DFT results

| Crystal | Symmetry | Method | Result |
|---|---|---|---|
| Sr-Ag-Ga compound SrAg$_2$Ga$_2$ | I4/mmm | r2SCAN | wavelength (dip in reflectance) 500 nm |
| nickel gallium oxide (Ni$_2$GaO$_4$) | Fd-3m | r²SCAN+U | wavelength (dip in reflectance) 580 nm; reflectance (dip in reflectance) 3 % |
| Cu-Ga compound Cu$_3$Ga | I4/mmm | r2SCAN | wavelength (dip in reflectance) 430 nm; reflectance (dip in reflectance) 51 % |
| Ni4N | Pm-3m | r2SCAN | wavelength (dip in reflectance) 480 nm; reflectance (dip in reflectance) 35 % |